Calculated properties

compound  case  functional  remark  E_seg relative to a substitutional site in bulk Cu (negative if bound) [eV]
Ti solute at the Σ3 (112)[11̄0] STGB in fcc Cu  replacing the least crowded copper atom, one solute atom for every 0.63 nm²  r²SCAN  this method missed its lab check  -0.19